At the DFT-HSE06 level, Ge$_{2}$P$_{2}$S$_{6}$ [P2$_{1}$/c] shows a calculated energy gap of 2.80 eV. At the DFT-HSE06 level, CaSn$_{3}$Se$_{4}$ [Pm] shows a calculated energy gap of 0.62 eV. At the DFT-HSE06 level, Rb$_{4}$GeSe$_{4}$ [P4$_{2}$/nmc] shows a calculated energy gap of 2.85 eV. According to DFT-HSE06, C$_{4}$H$_{6}$F$_{4}$O$_{2}$ [P2$_{1}$/c] has a calculated energy gap of 7.93 eV. At the DFT-HSE06 level, K$_{3}$Bi$_{3}$PuS$_{8}$ [R-3m] shows a calculated energy gap of 1.87 eV. At the DFT-r2SCAN level, ZrTi$_{5}$C$_{3}$ [C2/m] shows a calculated energy gap of 0.00 eV. At the DFT-r2SCAN level, La$_{6}$YAl$_{2}$ [C2/m] shows a calculated energy gap of 0.00 eV. At the DFT-HSE06 level, Li$_{3}$PaV$_{2}$S$_{6}$ [C2/m] shows a calculated energy gap of 2.44 eV.